Simulation summary

Ni diffusion along the Σ9 (114)[1-10] symmetric tilt grain boundary in bcc W was studied in PBEsol (remark: the same calculation in r2SCAN missed its lab check), where its diffusion barrier of the Ni_WV_W pair along [1-10] equals 1.97 eV, its diffusion barrier of the Ni_WV_W pair along [22-1] equals 2.96 eV and its Ni interstitial/interstitialcy migration energy, [1-10] direction equals 1.83 eV.